DFT results

We ran r²SCAN on HSE06 geometries on hydrogen in an interstitial position paired with a substitutional silicon impurity at the aluminum site in θ-alumina (charge +1, spin 1/2, on the Al site with 4 O at a mean 1.77 Å, about C1 symmetry, nucleus: O with 3 Al at 1.76 to 1.86 Å, 2.27 Å from the atom with the most spin) (remark: this charge is never the stable one; in a test radical the isotropic part was over 25% off the all-electron value) and found that its isotropic ¹⁷O hyperfine constant A_iso is -29.8 MHz and its A_dip(¹⁷O) (A∥ = A_iso + 2A_dip) is -5.63 MHz.

When vanadium (V, which isn't a vacancy) on Hf's site in monoclinic HfO2 [P21/c] (charge 0, spin 1/2, about C1 symmetry, nucleus: O with 1 V at 1.88 Å and 2 Hf at 2.10 to 2.17 Å, 1.88 Å from the atom with the most spin) is calculated with r²SCAN on HSE06 geometries (remark: in a test radical the isotropic part was over 25% off the all-electron value), the isotropic ¹⁷O hyperfine constant A_iso is 5.67 MHz and the A_dip(¹⁷O) (A∥ = A_iso + 2A_dip) is -4.91 MHz.

We ran DFT-HSE06 on a substitutional palladium impurity at the zirconium site in monoclinic zirconia [P2₁/c] (charge +1, spin 1/2, about C1 symmetry, nucleus: O with 3 Zr at 2.05 to 2.21 Å, 2.76 Å from the atom with the most spin) (remark: a lower, rearranged state exists) and found that its isotropic ¹⁷O hyperfine constant A_iso is -8.60 MHz, its A_dip(¹⁷O) (A∥ = A_iso + 2A_dip) is -7.78 MHz, its net unpaired spin inside the atomic Voronoi polyhedron is 0.044 electrons, its s-orbital spin population in the atom's PAW sphere is 0.001 electrons and its Np↑ − Np↓ in the atom's PAW sphere is 0.040 electrons.